Computed values

Compound, Symmetry, Case, Method, Result
tetragonal CaRh4P3, No. 123, "neutral Rh-site vacancy, cell size N_atoms = 32", DFT (r2SCAN), mean outward shift of the defect site's first shell of neighbours -0.026 Å; largest shift of a host atom 0.060 Å
monoclinic IrCo2, No. 12, -, DFT (r2SCAN), volume 12.2 Å³/atom
orthorhombic MoPt5, No. 65, "(010)-oriented surface, slab thickness = 17.7 Å", DFT-PBEsol, surface energy 1.99 J/m2
orthorhombic Al2ZrO5, No. 63, -, mBJ, hole mass (harmonic mean over directions) 1.450 m_e